Q: What does GGA-PBEsol give for ordered AlTa0.5Nb0.5O4 [Cm] (+1.2% (001) biaxial strain)?
A: The longest distance from Ta to its first shell of neighbours is 2.245 Å and the strain normal to the (001) plane is -0.667 %.